Within r2SCAN meta-GGA, dissolved Ga in hexagonal TiB2 (titanium diboride) (P6/mmm, hexagonal) (rich limits from the elemental reference phases or the onset of spontaneous vacancy formation, neglecting secondary compound phases) (remark: not checked against measurements; may not be converged with the cell's size; this route is in doubt) is found to have an equilibrium interstitial diffusion activation energy Q in the Ti-rich limit, measured from its lowest-energy site of 9.89 eV and an equilibrium interstitial diffusion activation energy Q in the B-rich limit, measured from its lowest-energy site of 10.09 eV.
Within r2SCAN meta-GGA, dissolved Au in hexagonal MoP (molybdenum monophosphide) (P-6m2, hexagonal) (rich limits from the elemental reference phases or the onset of spontaneous vacancy formation, neglecting secondary compound phases) (remark: not checked against measurements) is found to have an equilibrium interstitial diffusion activation energy Q in the Mo-rich limit, measured from its lowest-energy site of 6.31 eV and an equilibrium interstitial diffusion activation energy Q in the P-rich limit, measured from its lowest-energy site of 6.27 eV.
Within r2SCAN meta-GGA, dissolved Rh in cubic TiN (titanium(III) nitride) (Fm-3m, cubic) (rich limits from the elemental reference phases or the onset of spontaneous vacancy formation, neglecting secondary compound phases) (remark: not checked against measurements) is found to have an equilibrium interstitial diffusion activation energy Q in the Ti-rich limit, measured from its lowest-energy site of 5.94 eV and an equilibrium interstitial diffusion activation energy Q in the N-rich limit, measured from its lowest-energy site of 7.30 eV.
Dissolved Pt in hexagonal ZrB2 (zirconium boride) (P6/mmm, hexagonal) (rich limits from the elemental reference phases or the onset of spontaneous vacancy formation, neglecting secondary compound phases) was studied in PBEsol on r2SCAN geometries (remark: not checked against measurements; may not be converged with the cell's size; this route is in doubt), where its equilibrium interstitial diffusion activation energy Q in the Zr-rich limit, measured from its lowest-energy site equals 9.59 eV and its equilibrium interstitial diffusion activation energy Q in the B-rich limit, measured from its lowest-energy site equals 9.39 eV.
Dissolved Pd in hexagonal TaSi2 (tantalum disilicide) (P6222, hexagonal) (rich limits from the elemental reference phases or the onset of spontaneous vacancy formation, neglecting secondary compound phases) was studied in r2SCAN meta-GGA (remark: not checked against measurements), where its equilibrium interstitial diffusion activation energy Q in the Ta-rich limit, measured from its lowest-energy site equals 4.54 eV and its equilibrium interstitial diffusion activation energy Q in the Si-rich limit, measured from its lowest-energy site equals 3.85 eV.
Within r2SCAN meta-GGA, dissolved Sn in cubic TaC (tantalum(IV) carbide) (Fm-3m, cubic) (rich limits from the elemental reference phases or the onset of spontaneous vacancy formation, neglecting secondary compound phases) (remark: not checked against measurements) is found to have an equilibrium interstitial diffusion activation energy Q in the Ta-rich limit, measured from its lowest-energy site of 12.21 eV and an equilibrium interstitial diffusion activation energy Q in the C-rich limit, measured from its lowest-energy site of 12.84 eV.
Dissolved Os in tetragonal MoSi2 (moly disilicide) (I4/mmm, tetragonal) (rich limits from the elemental reference phases or the onset of spontaneous vacancy formation, neglecting secondary compound phases) was studied in optB86b-vdW on r2SCAN geometries (remark: not checked against measurements; may not be converged with the cell's size; this route is in doubt), where its equilibrium interstitial diffusion activation energy Q in the Mo-rich limit, measured from its lowest-energy site equals 7.29 eV and its equilibrium interstitial diffusion activation energy Q in the Si-rich limit, measured from its lowest-energy site equals 8.67 eV.
Dissolved Mn in Nb (Im-3m) was studied in optB86b-vdW on r2SCAN geometries (remark: the same calculation in r2SCAN missed its lab check; this route is in doubt), where its Q_int (equilibrium, from the most stable site) equals 2.28 eV.
Dissolved Pd in cubic WN (tungsten mononitride) (Pm-3m, cubic) (rich limits from the elemental reference phases or the onset of spontaneous vacancy formation, neglecting secondary compound phases) was studied in PBEsol on r2SCAN geometries (remark: not checked against measurements), where its equilibrium interstitial diffusion activation energy Q in the W-rich limit, measured from its lowest-energy site equals 4.74 eV and its equilibrium interstitial diffusion activation energy Q in the N-rich limit, measured from its lowest-energy site equals 5.50 eV.
Within RPBE on r2SCAN geometries, dissolved Fe in cubic HfC (hafnium(IV) carbide) (Fm-3m, cubic) (rich limits from the elemental reference phases or the onset of spontaneous vacancy formation, neglecting secondary compound phases) (remark: not checked against measurements) is found to have an equilibrium interstitial diffusion activation energy Q in the Hf-rich limit, measured from its lowest-energy site of 3.13 eV and an equilibrium interstitial diffusion activation energy Q in the C-rich limit, measured from its lowest-energy site of 4.25 eV.
Within r2SCAN meta-GGA, dissolved V in cubic HfN (hafnium(III) nitride) (Fm-3m, cubic) (rich limits from the elemental reference phases or the onset of spontaneous vacancy formation, neglecting secondary compound phases) (remark: not checked against measurements) is found to have an equilibrium interstitial diffusion activation energy Q in the Hf-rich limit, measured from its lowest-energy site of 8.85 eV and an equilibrium interstitial diffusion activation energy Q in the N-rich limit, measured from its lowest-energy site of 9.74 eV.
Within r2SCAN meta-GGA, dissolved Ti in orthorhombic IrSi (iridium monosilicide) (Pnma, orthorhombic) (rich limits from the elemental reference phases or the onset of spontaneous vacancy formation, neglecting secondary compound phases) (remark: not checked against measurements) is found to have an equilibrium interstitial diffusion activation energy Q in the Ir-rich limit, measured from its lowest-energy site of 3.38 eV and an equilibrium interstitial diffusion activation energy Q in the Si-rich limit, measured from its lowest-energy site of 3.78 eV.
Dissolved Li in hexagonal TaN (tantalum(III) nitride) (P-62m, hexagonal) (rich limits from the elemental reference phases or the onset of spontaneous vacancy formation, neglecting secondary compound phases) was studied in optB86b-vdW on r2SCAN geometries (remark: not checked against measurements; may not be converged with the cell's size; this route is in doubt), where its equilibrium interstitial diffusion activation energy Q in the Ta-rich limit, measured from its lowest-energy site equals 4.99 eV and its equilibrium interstitial diffusion activation energy Q in the N-rich limit, measured from its lowest-energy site equals 7.67 eV.
Dissolved Os in hexagonal HfB2 (hafnium diboride) (P6/mmm, hexagonal) (rich limits from the elemental reference phases or the onset of spontaneous vacancy formation, neglecting secondary compound phases) was studied in r2SCAN meta-GGA (remark: not checked against measurements; may not be converged with the cell's size; this route is in doubt), where its equilibrium interstitial diffusion activation energy Q in the Hf-rich limit, measured from its lowest-energy site equals 8.58 eV and its equilibrium interstitial diffusion activation energy Q in the B-rich limit, measured from its lowest-energy site equals 11.60 eV.
Dissolved Be in MoN (Pnma) (rich limits set by the pure elements or spontaneous vacancies, ignoring other compounds) was studied in PBEsol on r2SCAN geometries (remark: not checked against measurements; the perfect host can distort, which makes this less sure; this route is in doubt), where its equilibrium interstitial diffusion activation energy Q in the Mo-rich limit, measured from its lowest-energy site equals 4.63 eV and its equilibrium interstitial diffusion activation energy Q in the N-rich limit, measured from its lowest-energy site equals 5.70 eV.
Within RPBE on r2SCAN geometries, dissolved Ag in Mo2C (Pbcn) (rich limits set by the pure elements or spontaneous vacancies, ignoring other compounds) (remark: not checked against measurements) is found to have an equilibrium interstitial diffusion activation energy Q in the Mo-rich limit, measured from its lowest-energy site of 4.75 eV and an equilibrium interstitial diffusion activation energy Q in the C-rich limit, measured from its lowest-energy site of 5.03 eV.
Dissolved Sb in cubic CoSi2 (cobalt disilicide) (Fm-3m, cubic) (rich limits from the elemental reference phases or the onset of spontaneous vacancy formation, neglecting secondary compound phases) was studied in PBEsol on r2SCAN geometries (remark: not checked against measurements; a lower, disordered structure isn't counted; this route is in doubt), where its equilibrium interstitial diffusion activation energy Q in the Co-rich limit, measured from its lowest-energy site equals 4.87 eV and its equilibrium interstitial diffusion activation energy Q in the Si-rich limit, measured from its lowest-energy site equals 4.01 eV.
Dissolved Zn in Nb4N3 (I4/mmm) (rich limits set by the pure elements or spontaneous vacancies, ignoring other compounds) was studied in PBEsol on r2SCAN geometries (remark: not checked against measurements; this route is in doubt), where its equilibrium interstitial diffusion activation energy Q in the Nb-rich limit, measured from its lowest-energy site equals 4.87 eV and its equilibrium interstitial diffusion activation energy Q in the N-rich limit, measured from its lowest-energy site equals 6.91 eV.
Within optB86b-vdW on r2SCAN geometries, dissolved Rh in orthorhombic TiSi (titanium monosilicide) (Pnma, orthorhombic) (rich limits from the elemental reference phases or the onset of spontaneous vacancy formation, neglecting secondary compound phases) (remark: not checked against measurements) is found to have an equilibrium interstitial diffusion activation energy Q in the Ti-rich limit, measured from its lowest-energy site of 4.53 eV and an equilibrium interstitial diffusion activation energy Q in the Si-rich limit, measured from its lowest-energy site of 4.14 eV.
Dissolved Zn in cubic W (wolfram) (Pm-3n, cubic) was studied in RPBE on r2SCAN geometries (remark: the same calculation in r2SCAN missed its lab check), where its Q_int (equilibrium, from the most stable site) equals 5.83 eV.
Within optB86b-vdW on r2SCAN geometries, dissolved V in hexagonal NbSi2 (niobium disilicide) (P6222, hexagonal) (rich limits from the elemental reference phases or the onset of spontaneous vacancy formation, neglecting secondary compound phases) (remark: not checked against measurements) is found to have an equilibrium interstitial diffusion activation energy Q in the Nb-rich limit, measured from its lowest-energy site of 3.86 eV and an equilibrium interstitial diffusion activation energy Q in the Si-rich limit, measured from its lowest-energy site of 5.45 eV.
Within RPBE on r2SCAN geometries, dissolved Ru in orthorhombic ZrSi2 (zirconium disilicide) (Cmcm, orthorhombic) (rich limits from the elemental reference phases or the onset of spontaneous vacancy formation, neglecting secondary compound phases) (remark: not checked against measurements) is found to have an equilibrium interstitial diffusion activation energy Q in the Zr-rich limit, measured from its lowest-energy site of 3.43 eV and an equilibrium interstitial diffusion activation energy Q in the Si-rich limit, measured from its lowest-energy site of 3.43 eV.
Within r2SCAN meta-GGA, dissolved Zn in RuSi (Pm-3m) (rich limits set by the pure elements or spontaneous vacancies, ignoring other compounds) (remark: not checked against measurements) is found to have an equilibrium interstitial diffusion activation energy Q in the Ru-rich limit, measured from its lowest-energy site of 7.73 eV and an equilibrium interstitial diffusion activation energy Q in the Si-rich limit, measured from its lowest-energy site of 7.46 eV.
Dissolved Ta in Ni2Si (Pnma) (rich limits set by the pure elements or spontaneous vacancies, ignoring other compounds) was studied in RPBE on r2SCAN geometries (remark: not checked against measurements; the whole cell distorts, so it may depend on the cell's size; this route is in doubt), where its equilibrium interstitial diffusion activation energy Q in the Ni-rich limit, measured from its lowest-energy site equals 4.98 eV and its equilibrium interstitial diffusion activation energy Q in the Si-rich limit, measured from its lowest-energy site equals 4.78 eV.